{"compound": "amorphous ternary oxide containing indium and gallium in a mole ratio of 2 to 1", "system": "O atom (bonded to 2 In and 2 Ga; to 1 In and 2 Ga without the defect; 3.30 Å from the defect) at an O vacancy with one H 2.8 Å away (charge -1; as H on metal; the missing O was bonded to 2 In and 2 Ga; the metals nearest to the vacant site are In at 1.8 Å, Ga at 1.9 Å, In at 2.2 Å, Ga at 2.5 Å and Ga at 3.6 Å)", "method": "LAK on r2SCAN geometries", "remark": "such values missed their lab check; a learned potential made the glass; metals trap two of the electrons, and in HSE06 such forms are almost never as stable as charge +1; includes a lasting rearrangement of the glass", "electric quadrupole coupling constant C_Q of the O-17 nucleus [MHz]": 1.74}
{"compound": "Hf on Si's site near the interface of Hf0.5Zr0.5O2/SiO2 on Si(001)", "system": "2.5 Å into the amorphous SiO2 from interface 2, the first interface of SiO2 with Hf0.5Zr0.5O2, at a site bonded to 4 O, Fermi level at the VBM of Si, against hcp Hf and Si", "method": "r²SCAN", "remark": "one site in one model; not converged with the cell's size; not checked against measurements", "defect formation energy in charge state 0 [eV]": -0.91}
{"compound": "4H-carborundum", "system": "C self-interstitial complexed with an Al substitutional on Si, lowest-energy structure taken separately for each charge", "method": "HSE", "remark": "not checked against measurements", "lowest eigenvalue of the elastic dipole tensor in charge state +1, with the Fermi level at the VBM (positive for lattice expansion) [eV]": 14.2, "median eigenvalue of Pij for q = +1 and EF = Ev (positive = lattice expansion) [eV]": 18.4, "elastic dipole tensor, max. principal value (q = +1, EF at VBM, > 0 for expansion) [eV]": 27.9}
{"compound": "gaseous TiH2Cl", "system": "name: chlorodihydridotitanium", "method": "binary-encounter-Bethe (BEB) theory on G0W0 levels//ωB97X-D3(BJ)", "remark": "not checked against measurements", "Maxwellian electron-impact ionization rate coefficient at Te = 2 eV [m³/s]": 2.2e-16, "Maxwellian electron-impact ionization rate coefficient at Te = 3 eV [m³/s]": 1.9e-15, "Maxwellian electron-impact ionization rate coefficient at Te = 5 eV [m³/s]": 1.3e-14, "Maxwellian electron-impact ionization rate coefficient at Te = 10 eV [m³/s]": 6.3e-14}
{"compound": "*CH3OH → *CH3 + *OH on the Al-terminated (100) facet of NiAl", "method": "r2SCAN+rVV10//rev-vdW-DF2", "remark": "not checked against measurements", "ΔE_rxn (species adsorbed separately) [eV]": -2.42}
{"compound": "monoclinic ZrO2", "space_group": "P21/c", "system": "Ge on Zr's site next to Ti on Zr's site, charge 0, atom: Ge with 6 O at 1.87 to 2.26 Å, part of the defect", "method": "PBEsol ΔSCF on r2SCAN geometries", "remark": "such values missed their lab check", "ΔEB(Ge 2p) relative to Ge_Zr (q = 0) [eV]": -0.07}
{"compound": "amorphous In-Ga-Zn-O (In:Ga:Zn = 5:1:3)", "system": "Zn atom (bonded to 4 O; 3.87 Å from the defect) at an O vacancy holding two H (charge +2; as one H on metal and a hydroxyl; the missing O was bonded to 2 In, 1 Ga and 1 Zn; nearest metals In at 2.2 Å, Zn at 2.2 Å, In at 2.3 Å, Ga at 2.3 Å and In at 3.4 Å)", "method": "r²SCAN", "remark": "not checked against measurements; a learned potential made the glass; without the cell's charged background, about 0.2 eV higher per unit of positive charge; with the core hole its sign may differ", "ΔEB(Zn 1s, initial state) with respect to the pristine-film Zn average [eV]": 0.38, "initial-state ΔBE(Zn 1s) vs. the same atom without the defect [eV]": 0.04}
{"compound": "the reaction SiH3Cl* → SiH2Cl* + H* on Ni/Si-terminated NiSi(111) precovered with 8.6 CO per nm²", "system": "1.16 nm² cell", "method": "r2SCAN+rVV10//rev-vdW-DF2", "remark": "not checked against measurements; the surface itself rearranges; the layer rearranges into a higher form than its reference, and a lower one may exist", "ΔE_rxn (species adsorbed separately) [eV]": -0.20}
{"compound": "a-LaAlO3", "system": "reaction Al-O + CH3OH → Al-OCH3 + H-O of one molecule with one Al-O bond, arithmetic mean across 2 typical bonds", "method": "PBE0-D3(BJ) on r2SCAN+rVV10 geometries", "remark": "barely checked against measurements; a learned potential made the glass; probably about 0.2 eV too low, to judge by coupled cluster on molecules; the search is unsure in glasses with a metal; many such bonds gave no path; the molecule may have easier ways to react; at some sites the attacked bond doesn't fully break; at some sites a higher saddle may lie on the way", "transition-state energy relative to the gas-phase molecule and pristine glass [eV]": 2.75}
{"compound": "La-substituted Pbca HfO2 (antipolar orthorhombic), La/(all cations) = 6.25%, compensating O vacancy site fraction = 1.56%", "system": "-3% biaxial strain relative to the polar phase's (001) plane, lowest-energy orientation for this phase, one Hf30La2O63 SQS cell", "method": "r2SCAN+rVV10", "effective coordination number of La": 6.4, "mean bond length around La [angstrom]": 2.376, "effective coordination number of Hf": 6.7, "mean bond length around Hf [angstrom]": 2.126, "effective coordination number of O": 3.4, "mean bond length around O [angstrom]": 2.129}
{"compound": "hydroxylated monoclinic HfO2(-111), with 2.3 terminal OH and 2.3 bridging OH per nm²", "system": "band of the Ta-O stretch of O bonded to Hf and Ta (one mode per cell) at the reacting site after the step O-H* + TaCl5 → O-TaCl4* + HCl, 1.3 nm² cell", "method": "rev-vdW-DF2", "remark": "the product may have lower forms", "mean length of the bonds involved in the stretch [angstrom]": 1.826}
{"compound": "Zn+Ge co-substituted rocksalt AlN (cation-site fractions: 25% Zn, 25% Ge)", "system": "zero external stress, random alloy modelled by one Al24Zn12Ge12N48 SQS", "method": "HSE06 on r2SCAN+rVV10 geometries", "remark": "this method missed its lab check", "theoretical Eg (counting any defect levels) [eV]": 2.67}
{"compound": "Mg at the Ir/SiO2 coincidence phase boundary, (111) plane of Ir against the O-terminated (0001) plane of α-quartz SiO2", "system": "energetically preferred interstitial site, solute coverage of one atom per 0.83 nm², surface unit cells matched 13:4, relative rotation 13.9°, -0.4% and -0.4% strain on SiO2", "method": "r²SCAN", "remark": "not checked against measurements; an idealized interface, with no sites tried inside the SiO2; the partner has distorted; an atom of the other material was displaced", "ΔE_seg (bulk Ir substitutional reference, negative = exothermic segregation) [eV]": -3.29}
{"compound": "the aqueous conversion of [Pb(C4H3O6)(H2O)]⁻ (distorted seesaw, singlet, ligand bound by 1 alcohol O, 1 alcohol OH and 1 carboxyl O, protonated at coordinated alcohol O) to [Pb(C4H3O6)]⁻ (trigonal pyramidal, singlet, ligand bound by 1 alcohol O and 2 carboxyl O, protonated at alcohol O)", "system": "balanced by liquid water; ligand, in any protonation state: L-tartrate", "method": "r2SCAN-D4/SMD//B3LYP-D4 with no outer waters", "remark": "not checked against measurements", "standard Gibbs energy change at 25 °C [kJ mol⁻¹]": -10.1}
{"compound": "HfO2 on Si(001)", "system": "O atom (bonded to 3 Hf at 2.00 to 2.17 Å; 2.4 Å from the defect's centre; 7.1 Å into the amorphous HfO2 from the other interface) at an O vacancy (charge 0; 6.6 Å into the amorphous HfO2 from the interface) in a stack", "method": "PBEsol ΔSCF on HSE06 geometries", "remark": "atoms' shifts narrowly missed their lab check; one small model of the interface", "O 1s BE shift vs. the same atom without the defect [eV]": 0.44, "initial-state O 1s binding energy shift relative to the same atom in the defect-free structure [eV]": 0.44, "final-state term of ΔEB(O 1s) relative to the same atom in the defect-free model [eV]": 0.00}
{"compound": "α-cristobalite SiO2(101) with 4.9 single silanols per nm²", "system": "reaction Cr(CO)6 → Cr(CO)5* + CO (neutral ligand's displacement), 1.63 nm² cell", "method": "transition-state theory on HSE06-D3(BJ)//r2SCAN+rVV10", "remark": "not checked against measurements", "decadic logarithm of the rate per available site in 1/s, from the gas phase over the barrier, at 1 Torr and 100 °C": -12.5, "decadic logarithm of the rate per available site in 1/s, from the gas phase over the barrier, at 1 Torr and 200 °C": -9.4, "decadic logarithm of the rate per available site in 1/s, from the gas phase over the barrier, at 1 Torr and 300 °C": -7.3, "decadic logarithm of the rate per available site in 1/s, from the gas phase over the barrier, at 1 Torr and 400 °C": -5.8, "log10 of the rate coefficient in s⁻¹ for crossing the barrier out of the adsorbed state at 100 °C": -7.9, "log10 of the rate coefficient in s⁻¹ for crossing the barrier out of the adsorbed state at 200 °C": -3.3}